First-principles data

trirutile Li2TiF6, at p = 6 GPa / evGW@r2SCAN (remark: doubtful: differences from other cells or methods may come from unequal k-meshes, smearings or other settings) / computed bandgap 11.16 eV